{"formula": "HF₂⁻-mediated Ga–O bond scission in the Ga₂O₃ model cluster Ga(OH)₂(H₂O)-OGa(OH)₂(H₂O) in water", "case": "3 further explicit waters, etchant at 1 mol/L, a path on which the metal first binds the new group", "xc": "r2SCAN-D4/SMD//B3LYP-D4", "remark": "this method missed its lab check; includes the metal's uptake of water; the metal may hold too few waters; forms with a further bridge, which can be much lower, were left out", "relative Gibbs energy of the pre-reactive complex (25 °C, separated reactants as zero) [kJ mol⁻¹]": -12.7, "G_rel of the 1st intermediate (intact bond, new metal-bound group other than H2O, T = 25 °C, referenced to separated reactants) [kJ mol⁻¹]": -24.3, "Gibbs free energy of the second intermediate (bond intact, new non-water ligand on the metal) relative to the separated reactants at 25 °C [kJ mol⁻¹]": -47.4, "relative Gibbs energy of the post-reaction complex (25 °C, separated reactants as zero) [kJ mol⁻¹]": -29.1}
{"formula": "epsilon-NiIn", "case": "r2SCAN structure", "xc": "r2SCAN + Boltzmann transport with a constant relaxation time", "remark": "this method missed its lab check on Hall coefficients for a constant mean free path; so anisotropic that a polycrystal's value can lie far from the mean", "ordinary low-field Hall coefficient RH for B ∥ a at 295 K (negative for electrons) [×10⁻¹⁰ m³/C]": 1.92, "RH (ordinary, B → 0, B ∥ c, T = 295 K, negative if electron-like) [×10⁻¹⁰ m³/C]": -5.89, "direction-averaged ordinary low-field Hall coefficient RH at 295 K (negative for electrons) [×10⁻¹⁰ m³/C]": -0.685}
{"formula": "GaN", "case": "Co dopant on a Ga site (Co_Ga), charge -1, spin 3/2, about C3v symmetry, nucleus: N with 3 Ga at 1.91 Å and 1 Co at 2.03 Å, 2.03 Å from the atom with the most spin, mean of 4 alike", "xc": "PBEsol on HSE06 geometries", "¹⁴N Fermi contact hyperfine constant [MHz]": 5.01, "axial part b of the ¹⁴N hyperfine interaction (A∥ = a_iso + 2b) [MHz]": 1.19, "¹⁴N nuclear quadrupole coupling constant [MHz]": -0.84, "local spin population from Voronoi analysis [electrons]": 0.102}
{"formula": "gas-phase reaction PH3 → PH2 + H", "xc": "a collision-limit estimate on CCSD(T)//PBE0-D3(BJ) with Lindemann falloff", "remark": "not checked against measurements", "upper bound on the rate constant as log10(k/s⁻¹), 300 °C, 100 Pa N₂": -19.9}
{"formula": "a shorted capacitor of polar (Pca21) Hf0.5Zr0.5O2 (001) between Ti-ended TiN(111) electrodes", "case": "8 cation planes thick, ordered alloy, rock-salt TiN strained to fit the film, abrupt single-domain model, polarization counted from cubic fluorite, polarized from bottom to top, with one O vacancy between cation planes 5 and 6 from the bottom, on a site that is fourfold in the bulk, one per 79 Å², neutral cell, planes counted from the interface that the polarization points away from", "xc": "r2SCAN+rVV10", "remark": "not checked against measurements; the film became distorted at an interface", "mean Bader charge per cation in cation plane 1 [e]": 2.19, "mean Bader charge per cation in cation plane 2 [e]": 2.67, "mean Bader charge per cation in cation plane 3 [e]": 2.67, "mean Bader charge per cation in cation plane 4 [e]": 2.67, "mean Bader charge per cation in cation plane 5 [e]": 2.54, "mean Bader charge per cation in cation plane 6 [e]": 2.55}
{"formula": "Ga₂O₃ in the amorphous phase", "case": "O atom (bonded to 3 Ga; 3.38 Å from the defect) at an O vacancy holding one H (charge -1; as H on metal; the missing O was bonded to 4 Ga; nearest metals Ga at 1.9 Å, Ga at 2.1 Å, Ga at 2.2 Å, Ga at 2.3 Å and Ga at 3.2 Å)", "xc": "r2SCAN", "remark": "such values missed their lab check; a learned potential made the glass; metals trap two of the electrons, and in HSE06 such forms are almost never as stable as charge +1", "¹⁷O QCC (C_Q) [MHz]": 3.62, "quadrupole asymmetry parameter η": 0.59}
{"formula": "isolated Li⁰–In⁰ atom pair", "case": "lowest electronic state found, classical scattering by the repulsive part of the potential, by centre-of-mass energy", "xc": "scalar-relativistic LDA", "remark": "not checked against measurements", "cross section for momentum transfer at an energy of 100 eV [Å²]": 2.14, "cross section for momentum transfer at an energy of 300 eV [Å²]": 1.11, "cross section for momentum transfer at an energy of 1000 eV [Å²]": 0.470, "cross section for momentum transfer at an energy of 3000 eV [Å²]": 0.189}
{"formula": "amorphous In-Zn mixed oxide with a molar In-to-Zn ratio of 5:1", "case": "O atom (bonded to 2 In and 2 Zn at 1.95 to 2.19 Å), defect-free, quenched sample 2", "xc": "r2SCAN", "remark": "such values missed their lab check; a learned potential made the glass", "¹⁷O QCC (C_Q) [MHz]": 2.27, "quadrupole asymmetry parameter η": 0.22}
{"formula": "an isolated pair of neutral Cs and Hf atoms", "case": "lowest electronic state found, head-on collision, by centre-of-mass energy", "xc": "scalar-relativistic r2SCAN", "remark": "not checked against measurements; lacks spin-orbit coupling, which matters here", "internuclear separation at closest approach for E = 1 eV [Å]": 2.424, "internuclear separation at closest approach for E = 3 eV [Å]": 2.200, "internuclear separation at closest approach for E = 10 eV [Å]": 1.901, "internuclear separation at closest approach for E = 30 eV [Å]": 1.610, "internuclear separation at closest approach for E = 100 eV [Å]": 1.285}
{"formula": "a-SiO₂ with an OH site density of 4.1 sites/nm²", "case": "reaction O-[C6H15Si]* + Ru(EtCp)2 → O-Ru(EtCp)* + [C6H15Si]EtCp (Ru(EtCp)2 = bis(ethylcyclopentadienyl)ruthenium) at a full inhibitor layer of butyl(dimethylamino)dimethylsilane (bound by SiMe2(nBu)(NMe2) + H* → SiC6H15* + C2H7N; 2.1 per nm²), less one molecule per cell,, 1.45 nm² cell, gas at 10 Pa", "xc": "transition-state theory on HSE06-D3(BJ)//r2SCAN+rVV10", "remark": "not checked against measurements; a higher saddle may lie on the way; from a constrained structure, not a true saddle; one patch of a glass that a learned potential made; the slab has a lower form; with estimated vibrations", "log10(r_net / s⁻¹) per site at 150 °C, competing reactions neglected": -41.1, "log10(r_net / s⁻¹) per site at 250 °C, competing reactions neglected": -33.7, "log10(r_net / s⁻¹) per site at 350 °C, competing reactions neglected": -28.7}
{"formula": "wurtzite Al₀.₆₇Sc₀.₃₃N(0001) film sandwiched between two Pt(111) electrodes under short-circuit boundary conditions", "case": "8 cation planes thick, ordered alloy with zigzag chains of the rarer cation, fcc Pt strained to fit the film, abrupt single-domain model, with 1/3 N added for each outermost cation at its top interface, polarized toward the top interface, planes counted from the interface that the polarization points away from", "xc": "r2SCAN+rVV10", "remark": "not checked against measurements", "Fermi-level density of states of cation layer 1 [per eV per cation]": 0.021, "Fermi-level density of states of cation layer 2 [per eV per cation]": 0.0031, "Fermi-level density of states of cation layer 3 [per eV per cation]": 0.00037, "Fermi-level density of states of cation layer 4 [per eV per cation]": 8.3e-05, "Fermi-level density of states of cation layer 5 [per eV per cation]": 9.7e-05, "Fermi-level density of states of cation layer 6 [per eV per cation]": 0.00034}
{"formula": "bare Pt(111) versus amorphous SiO2 with 4.1 OH per nm²", "case": "initial uptake of MoCl5 after the inhibitor (dimethylamino)trimethylsilane (100 Pa; a layer with a one-molecule gap in each cell wherever it stays), precursor at 10 Pa", "xc": "transition-state theory on optB88-vdW//r2SCAN+rVV10 (no better than guessing on published processes)", "remark": "r2SCAN+rVV10 missed its lab check on sticking probabilities; first steps on ideal surfaces, not a film's selectivity; one patch of a glass that a learned potential made; the slab has a lower form; this approach missed its lab check on selectivity; uptake on Pt(111) may be too high", "log10 of the uptake rate ratio of Pt(111) to SiO₂ at 250 °C": 5.6}
{"formula": "H₂PO₄⁻-assisted hydrolysis of the Si–N bond in Si(NH₂)₂F-NHSiH₃ (a silicon nitride cluster model) in aqueous solution", "case": "3 further explicit waters, etchant at 1 mol/L, associative path", "xc": "r2SCAN-D4/SMD//B3LYP-D4", "remark": "this method missed its lab check", "relative Gibbs energy of the pre-reactive complex (25 °C, separated reactants as zero) [kJ mol⁻¹]": 8.1, "Gibbs free energy of the first transition state (Si-O bond formation) relative to the separated reactants at 25 °C [kJ mol⁻¹]": 32.3, "G(first intermediate, adduct) − G(separated reactants) at 25 °C [kJ mol⁻¹]": 11.7, "relative Gibbs energy of the adduct INT2 (25 °C, separated reactants as zero) [kJ mol⁻¹]": -0.8, "Gibbs energy of the third reaction intermediate (adduct) minus the summed Gibbs energies of the individual reactants at 25 °C [kJ mol⁻¹]": -37.6, "Gibbs free energy change at 25 °C from the separated reactants to transition state 4 (H-transfer step) [kJ mol⁻¹]": -37.4}
{"formula": "beta-Si₃N₄", "sg": "P6₃/m, #176", "case": "In interstitial defect (Inᵢ), in the lowest form on its migration path", "xc": "PBEsol", "remark": "not checked against measurements", "relaxation volume in charge state +1 with the Fermi level at the valence band maximum [Å³]": 7.0, "V_rel (q = +1, EF = CBM) [Å³]": 9.1}
{"formula": "hydroxylated m-ZrO₂(1̄11) with 4.5 bridging OH/nm²", "case": "reaction O-H* + MoCl5 → O-MoCl4* + HCl at a full inhibitor layer of butanethiol (bound by BuSH + OH* → C4H9S* + H2O; 3.0 per nm²), 1.33 nm² cell", "xc": "HSE06-D3(BJ)//r2SCAN+rVV10", "remark": "not checked against measurements", "net reaction energy with reactants and products at infinite separation [eV]": -1.35}
{"formula": "gas-phase reaction ZnF2 → ZnF + F", "xc": "a collision-limit estimate on r2SCAN-D4//PBE0-D3(BJ) with Lindemann falloff", "remark": "not checked against measurements", "upper bound on the rate constant as log10(k/s⁻¹), 300 °C, 100 Pa N₂": -33.5}